hafnium tantalum germanide HfTaGe (Fmmm, No. 69)
functional: MACE-MPA-0 (machine-learned potential)
shear modulus (Hill average): 72.10 GPa
Young's modulus (Hill average): 190.1 GPa
Poisson's ratio (Hill average): 0.319
longitudinal speed of sound in a polycrystal: 4.497 km/s
transverse speed of sound in a polycrystal: 2.321 km/s
elastic Debye temperature: 295.9 K

Ta-Pt compound TaPt2 (Immm, No. 71)
functional: PET-MAD-S 1.6 (machine-learned potential)
shear modulus (Hill average): 104.7 GPa
Young's modulus (Hill average): 271.1 GPa
Poisson's ratio (Hill average): 0.294
longitudinal speed of sound in a polycrystal: 4.239 km/s
transverse speed of sound in a polycrystal: 2.290 km/s
elastic Debye temperature: 303.1 K

Li2BaCaSb2 (P-3m1)
functional: DFT (LDA)
shear modulus (Hill average): 31.84 GPa
Young's modulus (Hill average): 75.57 GPa
elastic constant C11: 88.32 GPa
elastic constant C12: 17.09 GPa
elastic constant C13: 21.08 GPa

rubidium sodium arsenide RbNa2As (Fm-3m, No. 225)
functional: SevenNet-l3i5 (machine-learned potential)
shear modulus (Hill average): 6.83 GPa
Young's modulus (Hill average): 18.59 GPa
elastic constant C11: 35.03 GPa
elastic constant C12: 15.90 GPa
elastic constant C44: 5.44 GPa
Poisson's ratio (Hill average): 0.361

Ti2AlSiGe (Imm2, No. 44)
functional: PET-OMat-S (machine-learned potential)
shear modulus (Hill average): 54.14 GPa
Young's modulus (Hill average): 141.9 GPa
Poisson's ratio (Hill average): 0.311
longitudinal speed of sound in a polycrystal: 6.460 km/s
transverse speed of sound in a polycrystal: 3.386 km/s
elastic Debye temperature: 450.2 K

Li2RhO2F (P-3m1, No. 164)
functional: SOGGA11
shear modulus (Hill average): 50.54 GPa
Young's modulus (Hill average): 132.3 GPa
elastic constant C11: 215.7 GPa
elastic constant C12: 103.9 GPa
elastic constant C13: 62.95 GPa

InAl2SbAs2 (P3m1, No. 156)
functional: PET-OMAD-S (machine-learned potential)
shear modulus (Hill average): 28.56 GPa
Young's modulus (Hill average): 73.20 GPa
elastic constant C11: 99.20 GPa
elastic constant C12: 36.18 GPa
elastic constant C13: 30.66 GPa
elastic constant C33: 108.7 GPa

CuAsTe (Pmn21)
functional: SevenNet-0 (machine-learned potential)
shear modulus (Hill average): 12.36 GPa
Young's modulus (Hill average): 35.17 GPa
Poisson's ratio (Hill average): 0.423
longitudinal speed of sound in a polycrystal: 3.651 km/s
transverse speed of sound in a polycrystal: 1.335 km/s
elastic Debye temperature: 163.0 K